Simulation summary

HSE06-D3(BJ)//r2SCAN+rVV10 run on 2×1-reconstructed Si(100) with both atoms of each dimer terminated by one H apiece, reaction Si-H* + hexyne → Si-(hexyne·H)* (hexyne = 3-hexyne), 1.18 nm² cell (remark: r2SCAN+rVV10 missed its lab check on barriers; a higher saddle may lie on the way; an unconfirmed saddle) finished: activation barrier (from the adsorbed state) = 1.34 eV, transition-state energy (relative to the separated reactants) = 0.87 eV
PBEsol on rescaled r2SCAN geometries (VASP) run on cubic GaP (gallium(III) phosphide) (space group F-43m), Sc_Ga at the ISF on the (111) plane, charge 0 (remark: not checked against measurements) finished: segregation energy (on the site nearest the fault plane, negative if bound) = -0.106 eV